{"compound": "Ge(110):H (one H atop each top-layer Ge atom) at an added H coverage of 2.9 per nm²", "system": "1.36 nm² cell", "method": "r²SCAN+rVV10", "remark": "a rebuilt layer, which a real surface needn't reach", "r(H-Ge), average bond length for added H atoms bonded to 1 Ge [Å]": 1.538}